crystal & system & theory & remark & aluminum-27 A-tensor principal value closest to zero [MHz] & aluminum-27 A-tensor principal value ranked second by magnitude [MHz] & ²⁷Al principal hyperfine constant A$_{ii}$ (largest in magnitude) [MHz] \\
\hline
AlN & substitutional Na on the Al site (NaAl), charge 0, spin 1, about Cs symmetry, nucleus: Al with 4 N at 1.87 to 1.88 Å, 1.88 Å from the atom with the most spin, mean of 2 alike & HSE06 hybrid DFT & the isotropic part lacks core polarization & -13.6 & -15.0 & -15.3 \\
corundum (Al$_2$O$_3$) & substitutional vanadium on the Al site, charge +1, spin 1/2, about C1 symmetry, nucleus: Al with 6 O at 1.84 to 1.98 Å, 3.55 Å from the atom with the most spin & HSE06 hybrid DFT & the isotropic part lacks core polarization & 6.44 & 6.55 & 9.61 \\